crystal & symmetry & system & theory & result \\
\hline
BaCaCdAs2 & Cmc21 & - & DFT-r2SCAN & lattice constant a 4.457 Å; lattice constant b 17.86 Å; lattice constant c 7.157 Å \\
In5AlN5As & P1 & Cd substituting for In (site 3 of 5), 1 in 10 & SG4 & density of states within about 0.4 eV of the Fermi level 0.071 states/eV per atom \\